Calculated properties

Q: What does LDA give for C3H3BrN2S3 (P21/m) (-1.5% biaxial strain in the (001) plane, other dimensions held)?
A: The theoretical band gap Eg is 1.43 eV.